{"compound": "Ir2ZnC2", "space_group": "I4/mmm", "method": "SevenNet-l3i5 (machine-learned potential)", "remark": "doubtful: it relaxed to a cell whose proportions differ from the given one's by over 8%; without LO-TO splitting", "maximum zone-center phonon frequency (no LO-TO splitting) [cm-1]": 777}
{"compound": "GeHf2O6", "space_group": "C222", "system": "(100)-plane biaxial strain: +1.5%, cell clamped out of plane", "method": "PBE", "remark": "without LO-TO splitting", "maximum zone-center phonon frequency (no LO-TO splitting) [cm-1]": 926}
{"compound": "α-NaFeO2-type NaInO2", "system": "lattice fixed to that of CuInO2", "method": "PET-OMat-S (machine-learned potential)", "remark": "without LO-TO splitting", "maximum zone-center phonon frequency (no LO-TO splitting) [cm-1]": 728}
{"compound": "beta′-MgAg", "method": "PBEsol", "remark": "without LO-TO splitting", "maximum zone-center phonon frequency (no LO-TO splitting) [cm-1]": 210}